Within r2SCAN+rVV10, Mn substituting for Si in stannite HgCu2SiTe4 (1 in 4) (remark: doubtful: it includes the strain energy of another functional's geometry) is found to have a substitution energy E_sub of -0.39 eV.

Within optB88-vdW, I substituting for Te in ScTeS (Cmcm) (1 in 12) (remark: doubtful: it includes the strain energy of another functional's geometry) is found to have a substitution energy E_sub of -0.49 eV.

Within PET-MAD-S 1.6 (machine-learned potential), Ir substituting for Rh in Rh2CdO4 (No. 141) (1 in 8) is found to have a substitution energy E_sub of 0.79 eV.

Within PET-OMAD-S (machine-learned potential), Ga substituting for Si (next to 3 Ge, 3 Mo, 2 Si and 2 Ta) in Mo3TaGe4Si4 (No. 6) (1 in 8) is found to have a substitution energy E_sub of 0.62 eV.

Al substituting for Sn (site 2 of 2) in SnSiGe2 (No. 26) (1 in 8) was studied in DFT-LDA (remark: doubtful: it includes the strain energy of another functional's geometry), where its substitution energy E_sub equals -0.09 eV.

Ca substituting for Mg in MgSnPAs (I212121) (1 in 10) was studied in DFT-LDA (remark: doubtful: it includes the strain energy of another functional's geometry), where its substitution energy E_sub equals -0.36 eV.

Within PET-OMAD-S (machine-learned potential), N substituting for B in Pd2B (Pnnm) (1 in 8) is found to have a substitution energy E_sub of 2.24 eV.

Within SevenNet-0 (machine-learned potential), Ta substituting for W (next to 6 Mo and 2 W) in MoW2 (No. 12) (1 in 16) is found to have a substitution energy E_sub of -0.60 eV.

In substituting for Nb in Pt2Nb (No. 71) (1 in 9) was studied in hybrid DFT (HSE06), where its substitution energy E_sub equals 1.85 eV.

Sn substituting for Hf (10-fold site) in Hf3Te2 (I4/mmm) (1 in 15) was studied in optB86b-vdW (remark: doubtful: it includes the strain energy of another functional's geometry), where its substitution energy E_sub equals 0.77 eV.

Cd substituting for Mn in CsMnF4 (P4/n) (1 in 4) was studied in DFT-LDA (remark: doubtful: it includes the strain energy of another functional's geometry), where its substitution energy E_sub equals 2.02 eV.

Sn substituting for Sb in Bi2Zr4Sb (No. 122) (1 in 4) was studied in MS0 (remark: doubtful: it includes the strain energy of another functional's geometry), where its substitution energy E_sub equals 0.31 eV.

Within MACE-MPA-0+D3(BJ) (machine-learned potential), Sn substituting for P (site 2 of 3) in Al2In4P3As3 (No. 25) (1 in 6) is found to have a substitution energy E_sub of 1.40 eV.

Li substituting for Mg in ZnRhMg (No. 107) (1 in 9) was studied in r2SCAN+SOC (remark: doubtful), where its substitution energy E_sub equals 0.37 eV.

Within DFT (r2SCAN), Cu substituting for Ag in AgAs2 (P21/c) (1 in 8) is found to have a substitution energy E_sub of 0.04 eV.

Within LAK, Bi substituting for Sn (site 6 of 6) in Si7GeSn6 (Imm2) (1 in 12) (remark: doubtful: it includes the strain energy of another functional's geometry) is found to have a substitution energy E_sub of 1.36 eV.

N substituting for O (next to 2 Ge and 1 Ti) in TiGeO4 (No. 26) (1 in 16) was studied in DFT (PBEsol), where its substitution energy E_sub equals 4.84 eV.

Within TM, Fe substituting for Co (site 1 of 3) in AgCo4Ir3 (No. 10) (1 in 16) (remark: doubtful: it includes the strain energy of another functional's geometry) is found to have a substitution energy E_sub of -0.26 eV.

Within vdW-DF-cx, Ge substituting for C in ZrHfCS (No. 187) (1 in 8) (remark: doubtful: it includes the strain energy of another functional's geometry) is found to have a substitution energy E_sub of 2.84 eV.

Pb substituting for Ge (site 2 of 4) in La2NiCuGe4 (C2) (1 in 16) was studied in PET-OMat-S (machine-learned potential), where its substitution energy E_sub equals 1.07 eV.

Within DFT (r2SCAN), Sn substituting for Bi in Bi2ZnZr3Hf3 (No. 157) (1 in 12) is found to have a substitution energy E_sub of -0.32 eV.

Within DFT (PBEsol), Sb substituting for P in LaRhP (I41md) (1 in 10) is found to have a substitution energy E_sub of 1.18 eV.

Cs substituting for Ba in La2MgBaO5 (No. 71) (1 in 5) was studied in DFT (r2SCAN), where its substitution energy E_sub equals 4.26 eV.

Within DFT (r2SCAN), Y substituting for Sc (5-fold site) in Zn2Sc2O5 (No. 160) (1 in 8) is found to have a substitution energy E_sub of 1.22 eV.